DFT results

Q: What does GGA-PBEsol give for C40 HfSn2 (0001) (film thickness 10.1 Å) (remark: doubtful)?
A: The density of states within about 0.2 eV of the Fermi level is 0.572 states/eV per atom.

Task: estimate the GGA-PBE result for Mo3Ge2Si4 (001) (space group C2/m) (film thickness 18.6 Å).
Answer: density of states within about 0.2 eV of the Fermi level 0.346 states/eV per atom

Task: estimate the GGA-PBE result for Ta2AsP (010) (space group Imm2) (film thickness 6.8 Å).
Answer: density of states within about 0.2 eV of the Fermi level 0.503 states/eV per atom

Task: estimate the r²SCAN result for Ta2NbN3 (10-10) (space group P-62c) (film thickness 13.5 Å).
Answer: density of states within about 0.2 eV of the Fermi level 0.313 states/eV per atom

Q: What does AM05 give for Ti2CSi (100) (space group P21/m) (film thickness 14.0 Å)?
A: The density of states within about 0.2 eV of the Fermi level is 0.636 states/eV per atom.

Task: estimate the WC result for WC-type NbN (11-20) (space group P-6m2) (film thickness 8.9 Å).
Answer: density of states within about 0.2 eV of the Fermi level 0.573 states/eV per atom

Task: estimate the GGA-PBE result for Ni2GeSi (010) (space group Pmn21) (film thickness 5.4 Å).
Answer: density of states within about 0.2 eV of the Fermi level 0.807 states/eV per atom

Q: What does PBE+D3(BJ) give for a sheet of 1T-NbSe2 (space group P-3m1) (1 layer)?
A: The density of states within about 0.2 eV of the Fermi level is 0.692 states/eV per atom.

Q: What does LDA give for hcp Cu (10-11) (film thickness 5.9 Å)?
A: The density of states within about 0.2 eV of the Fermi level is 0.360 states/eV per atom.

Task: estimate the GGA-PBEsol result for Ag2NiSn (100) (space group Pmn21) (film thickness 9.1 Å) (remark: doubtful).
Answer: density of states within about 0.2 eV of the Fermi level 0.561 states/eV per atom

Task: estimate the WC result for the (110) surface of HfZrN2 (space group P4/mmm) (4.6 Å film).
Answer: density of states within about 0.2 eV of the Fermi level 0.494 states/eV per atom

Q: What does r²SCAN give for PdNiSi2 (010) (space group Pmn21) (film thickness 16.1 Å)?
A: The density of states within about 0.2 eV of the Fermi level is 0.370 states/eV per atom.

Task: estimate the r²SCAN result for NiAl3 (010) (space group C2/m) (film thickness 8.3 Å).
Answer: density of states within about 0.2 eV of the Fermi level 0.380 states/eV per atom

Q: What does GGA-PBEsol give for the (010) surface of W2MoGe3Si3 (space group Cm) (9.3 Å film)?
A: The density of states within about 0.2 eV of the Fermi level is 0.594 states/eV per atom.

Q: What does r²SCAN give for Pd2SiGe (space group Pmc21)?
A: The density of states within about 0.2 eV of the Fermi level is 0.239 states/eV per atom.

Q: What does rSCAN give for a 2D sheet of NbWS4 (space group Cm) (2 ML)?
A: The density of states within about 0.2 eV of the Fermi level is 0.447 states/eV per atom.